r2SCAN+rVV10 run on CN2Y6 in C2/m, neutral yttrium vacancy defect, 4i site at (0.3, 0, 0.37), Y-rich conditions finished: unrelaxed defect formation energy = 3.76 eV, change in total magnetic moment = 3 μ_B
r2SCAN meta-GGA run on Ni2Sc2Si3 in Cmcm, neutral nickel vacancy defect, μ_Ni at the Ni-rich limit finished: unrelaxed defect formation energy = 2.19 eV, change in total magnetic moment = 0.0 μ_B
r2SCAN meta-GGA run on CoFe3 in P4/mmm, neutral cobalt vacancy defect, μ_Co at the Co-rich limit finished: unrelaxed defect formation energy = 2.96 eV, change in total magnetic moment = -1.6 μ_B
r2SCAN meta-GGA run on SBT (SrBi2Ta2O9) in Aea2, neutral strontium vacancy defect, μ_Sr at the Sr-rich limit (remark: Another defect let the crystal relax to a form that is 5 meV per atom lower, so the crystal is unstable at 0 K) finished: unrelaxed defect formation energy = 10.54 eV, change in total magnetic moment = 2 μ_B
r2SCAN meta-GGA run on AlNTi2 in R3m, neutral nitrogen vacancy defect, μ_N at the N-rich limit finished: unrelaxed defect formation energy = 5.06 eV, change in total magnetic moment = 0.0 μ_B
r2SCAN meta-GGA run on BST 50/50 (BaSrTi2O6) in P4/mmm, neutral strontium vacancy defect, μ_Sr at the Sr-rich limit finished: unrelaxed defect formation energy = 10.56 eV, change in total magnetic moment = 0.0 μ_B
r2SCAN meta-GGA run on Ge3O8Si in P3221, neutral oxygen vacancy defect, 6c position, (x, y, z) = (0.15, 0.45, 0.43), oxygen-rich environment finished: unrelaxed defect formation energy = 4.37 eV, change in total magnetic moment = 0.0 μ_B
r2SCAN meta-GGA run on titanium(IV) oxysulfate (TiO(SO4)) in C2/c, neutral sulfur vacancy defect, μ_S at the S-rich limit finished: unrelaxed defect formation energy = 14.46 eV, change in total magnetic moment = 2 μ_B
r2SCAN+rVV10 run on O8P2W in C2/m, neutral oxygen vacancy defect, 4i site at (0.24, 0, 0.88), O-rich conditions finished: unrelaxed defect formation energy = 3.92 eV, change in total magnetic moment = 0.0 μ_B
r2SCAN meta-GGA run on Bi12O20Ti in I23, neutral oxygen vacancy defect, 24f position, fractional coordinates 0.01, 0.37, 0.75, oxygen-rich environment finished: unrelaxed defect formation energy = 3.60 eV, change in total magnetic moment = 0.0 μ_B
r2SCAN+rVV10 run on AgBi6S9 in C2/m, neutral sulfur vacancy defect, 4i site at (0.28, 0, 0.62), S-rich conditions (remark: ends as Bi on S's site beside a vacancy of Bi) finished: unrelaxed defect formation energy = 2.21 eV, change in total magnetic moment = 0.0 μ_B
r2SCAN+rVV10 run on disodium diselenide (Na2Se2) in P63/mmc, neutral sodium vacancy defect, Wyckoff 2c, x = 1/3, y = 2/3, z = 0.25, Na-rich growth finished: unrelaxed defect formation energy = 2.79 eV
r2SCAN meta-GGA run on Al3Mn2 in P4132, neutral aluminum vacancy defect, μ_Al at the Al-rich limit finished: unrelaxed defect formation energy = 1.48 eV, change in total magnetic moment = 0.0 μ_B
r2SCAN meta-GGA run on AuS2Ta14 in R-3, neutral sulfur vacancy defect, μ_S at the S-rich limit finished: unrelaxed defect formation energy = 3.88 eV, change in total magnetic moment = 0.0 μ_B
r2SCAN meta-GGA run on O11Se3V2 in P21/c, neutral oxygen vacancy defect, 4e (0.45, 0.17, 0.07), O-rich environment finished: unrelaxed defect formation energy = 2.41 eV, change in total magnetic moment = 0.0 μ_B
r2SCAN meta-GGA run on CoGa5Tm in P4/mmm, neutral thulium vacancy defect, μ_Tm at the Tm-rich limit finished: unrelaxed defect formation energy = 3.40 eV, change in total magnetic moment excluding 4f moments = 0.0 μ_B